| Formula | Case | Functional | Remark | log10 of the association constant at 25 °C | Standard molar Gibbs energy of reaction at 25 °C [kJ mol⁻¹] |
|---|---|---|---|---|---|
| the aqueous equilibrium [Zn(H2O)6]²⁺ + H3SiO4⁻ ⇌ [Zn(H3SiO4)(H2O)5]⁺ + H2O | ligand, in any protonation state: silicate | ωB97M-V/SMD//B3LYP-D4 with no outer waters | this method missed its lab check; the method's mean absolute error on like measurements is 8.1 log units | 9.4 | -53.5 |